DFT results

We ran RPBE at r2SCAN's lattice on substitutional sodium on the hafnium site (Na_Hf) in monoclinic HfO₂ (charge -3, C1 symmetry) and found that its mean distance from Na to 3 O neighbours (for the defect's Na) is 2.213 Å.